How well do first-principles methods describe ThPtAl (P-62m)?

Lattice constant c: experiment: 4.154 Å (Fe2P type, along c) | calculated: r2SCAN meta-GGA 4.166 Å
Lattice constant a: experiment: 7.271 Å (Fe2P type, along a) | calculated: r2SCAN meta-GGA 7.303 Å